{"compound": "TlCdBr3", "space_group": "Pnma, orthorhombic", "method": "WC", "computed E_g [eV]": 2.76}
{"compound": "PtPd2Cu(001) slab", "space_group": "Cmcm, orthorhombic", "system": "7.6 Å thin film", "method": "HSE", "computed E_g [eV]": 0.00}
{"compound": "TaMoS4", "space_group": "Amm2, orthorhombic", "method": "MGGAC", "computed E_g [eV]": 0.00}
{"compound": "Sn2TeSeO10", "space_group": "C2", "method": "HSE", "remark": "doubtful: two programs disagree under PBEsol", "computed E_g [eV]": 3.19}
{"compound": "FePtCu(110) slab", "space_group": "Imm2, orthorhombic", "system": "8.6 Å thin film", "method": "GGA-PBEsol", "computed E_g [eV]": 0.00}
{"compound": "Al2GeS(110) slab", "space_group": "I-42d, tetragonal", "system": "7.9 Å thin film", "method": "HSE", "computed E_g [eV]": 1.30}
{"compound": "Zr2AuGe2(100) slab", "space_group": "P4/mbm, tetragonal", "system": "6.8 Å thin film", "method": "DFT-LDA", "computed E_g [eV]": 0.00}
{"compound": "AuAg5Zn6", "space_group": "Cmmm", "method": "HSE", "computed E_g [eV]": 0.00}
{"compound": "CuZnTe2(11-20) slab", "space_group": "P3m1, trigonal", "system": "4.1 Å thin film", "method": "PBEsol+D3(BJ)", "computed E_g [eV]": 0.00}
{"compound": "MgIrCoAl", "space_group": "F-43m, cubic", "method": "HSE", "computed E_g [eV]": 0.00}
{"compound": "Hf2CSb(11-20) slab", "space_group": "R-3m, rhombohedral", "system": "10.1 Å thin film", "method": "SOGGA", "computed E_g [eV]": 0.00}
{"compound": "SrCaHgAs2(100) slab", "space_group": "Cmc2_1, orthorhombic", "system": "8.7 Å thin film", "method": "GGA-PBEsol", "computed E_g [eV]": 0.53}
{"compound": "TaRu3Si2(101) slab", "space_group": "P4/mmm, tetragonal", "system": "11.1 Å thin film", "method": "r²SCAN", "computed E_g [eV]": 0.00}
{"compound": "Y3PtZn2", "space_group": "P-3m1", "system": "(11-20) surface, 9.8 Å film", "method": "HSE", "computed E_g [eV]": 0.00}
{"compound": "In3AlN3P(11-20) slab", "space_group": "P3m1, trigonal", "system": "3.5 Å thin film", "method": "HSE", "computed E_g [eV]": 2.52}
{"compound": "Ca2Ir2InSn3", "space_group": "Cm", "system": "(010) surface, 4.3 Å film", "method": "HSE12s", "computed E_g [eV]": 0.00}